Computed values

Calculations on moissanite-6H (SiC) (at 12 GPa, started as P63mc (form 2)) with DFT (PBE) (remark: doubtful: it includes the strain energy of another functional's geometry) yield a H − H(P63mc, form 1) of 0.030 meV atom⁻¹.